First-principles data

crystal & case & theory & remark & result \\
\hline
clean ruthenium (0001) surface & dicobalt hexacarbonyl tert-butylacetylene adsorbed on a full inhibitor layer of butanethiol (bound by BuSH → C4H9S* + ½ H2; 5.7 per nm²), 1.57 nm² surface unit cell & optB88-vdW//r²SCAN+rVV10 & not checked against measurements & molecular adsorption energy (negative if bound) -0.92 eV \\
clean TiN(100) & reaction Ru(acac)2(CO)2 → C12H13O6Ru* + H* (by C-H scission, with the H going to the surface's N; Ru(acac)2(CO)2 = bis(acetylacetonato)dicarbonylruthenium), at a gas pressure of 10 Pa, in a 1.78 nm² simulation cell & transition-state theory on optB88-vdW//r²SCAN+rVV10 & r2SCAN+rVV10 missed its lab check on sticking probabilities; the adsorbed molecule has a nearly broken bond & Arrhenius activation energy of the reaction from the adsorbed state (250 °C) 1.37 eV; log10 of the rate constant of the reaction from the adsorbed state in s⁻¹ (250 °C) -2.4; log10 of the forward rate per site in s⁻¹, ignoring the reverse reaction (250 °C) -2.4 \\
amorphous HfO2 surface with an OH density of 6.7 nm⁻² & reaction O-H* + Hf(NEtMe)4 → O-Hf(NEtMe)3* + HNEtMe (Hf(NEtMe)4 = tetrakis(ethylmethylamido)hafnium) at a full inhibitor layer of (dimethylamino)trimethylsilane (bound by SiMe3(NMe2) + H* → SiC3H9* + C2H7N; 2.5 per nm²), at a gas pressure of 10 Pa, in a 1.19 nm² simulation cell & transition-state theory on r²SCAN+rVV10 & not checked against measurements; a surface atom is drawn up, over an unknown barrier; one patch of a glass that a learned potential made; other bonds change too; with estimated vibrations & log10 of the prefactor of desorption of the gaseous product in s⁻¹ (250 °C) 20.0; log10 of the rate constant of desorption of the gaseous product in s⁻¹ (250 °C) 10.4 \\
clean tungsten (110) surface & reaction MoF6 → MoF5* + F* at a full inhibitor layer of butanethiol (bound by BuSH → C4H9S* + ½ H2; 6.1 per nm²), less one molecule per cell,, 1.48 nm² surface unit cell & r²SCAN+rVV10 & not checked against measurements; the inhibitors move aside, over an unknown barrier; the reference layer relaxed to a lower form & reaction energy (from the separated reactants to the adsorbed products) -4.25 eV \\